At the one-shot HSE06 on r²SCAN+rVV10 orbitals and geometries level, a freestanding (110)-oriented rutile GeO2 (P42/mnm) film 4 cation layers thick (2×1 surface cell, 36 Å², top and bottom faces each with 1 substitutions of 2 F for one O) (remark: not checked against measurements; the k-mesh can miss a band edge) shows an ionisation energy (mean of both faces) of 9.94 eV, an electron affinity (mean of both faces) of 6.20 eV and a calculated band gap (counting any surface states) of 3.75 eV. At the r²SCAN+rVV10 level, the reaction Zn(C2H5)2(g) → ZnC2H5* + C2H5* (dissociative adsorption; ZnC2H5 goes to the P atom and C2H5 to the In atom) at two top atoms that face each other across a trough (bare In and bare P) on adsorbate-free InP(110) (1.47 nm² surface cell) (remark: charges from the smooth valence density) shows a total Bader charge of the atoms that came from the gas (at the transition state) of 0.02 e and a total Bader charge of the atoms that came from the gas (with the products adsorbed) of 0.02 e. At the r²SCAN+rVV10 level, ZrCl4 adsorbed on fluorinated wurtzite ZnO(0001), with 5.6 bridging F per nm² (adsorbed without dissociation, 0.92/nm²) (remark: not checked against measurements; the slab has an unscreened polarization field; at best metastable, as a reacted form is lower in r2SCAN+rVV10; a bond of the surface opens) shows an adsorption energy (negative if bound) of -2.97 eV. At the DFT (PBEsol) level, the TaN(111) barrier junction (7 atomic planes, rock salt, Ta-terminated) between C40 TaSi2(0001) contacts (bottom-to-top order, 3:7:3 commensurate interface supercell (surface cells per layer), max. strain 0.4%, layer-to-layer twist of close-packed rows 17°, then 17°) (remark: the same calculation in r2SCAN missed its lab check; an idealized interface) shows a work of adhesion (between the lower TaSi2 and the TaN) of 4.96 J/m². According to r2SCAN meta-GGA, wurtzite GaN with Li on 16.7% of the cation sites and Ta on 16.7% of the cation sites (stress-free, one quasi-random Ga32Li8Ta8N48 cell, single domain) (remark: the same calculation in r2SCAN+rVV10 missed its lab check; functionals disagree widely) has a piezoelectric constant d33 of 6.7 pm/V and a piezoelectric constant d33,f of a clamped film (along c) of 4.53 pm/V. According to HSE06 on r²SCAN geometries, a Zn atom (bonded to 5 O; 2.60 Å from the defect) at interstitial H (charge -1; as a hydroxyl; nearest metals Ga at 2.4 Å, Zn at 2.6 Å, Zn at 2.7 Å, Zn at 2.8 Å and Zn at 2.8 Å) in amorphous gallium zinc oxide with an atomic Ga:Zn ratio of 1:5 (remark: such values missed their lab check; a learned potential made the glass; metals trap two of the electrons, and in HSE06 such forms are almost never as stable as charge +1; includes a lasting rearrangement of the glass) has a quadrupole coupling C_Q of ⁶⁷Zn of -18.8 MHz. At the RPBE on rescaled rev-vdW-DF2 geometries level, outward diffusion of C at the Si-terminated MnP-type RhSi(011) surface (axes b < a < c, 1.3 C atoms/nm², from its most stable site 2.15 to 4.3 Å deep to that up to 2.15 Å deep) (remark: not checked against measurements; a whole plane shifted sideways, so it may depend on the slab's size) shows an overall barrier (without zero-point energy) of 1.11 eV. According to r²SCAN on HSE06 geometries, S on O's site next to Ta on Hf's site in monoclinic HfO2 (P21/c) (charge 0, spin 1/2, on the O site with 3 Hf at a mean 2.08 Å, about C1 symmetry, nucleus: Ta with 6 O at 2.08 to 2.21 Å and 1 S at 2.32 Å, part of the defect and with the most spin) (remark: transition-metal guests' couplings missed their lab check; the orbital term is left out, and may be large; the isotropic part lacks core polarization; in a test radical the isotropic part was over 25% off the all-electron value) has an axial ¹⁸¹Ta hyperfine coupling b (A∥ = a + 2b) of -45.7 MHz.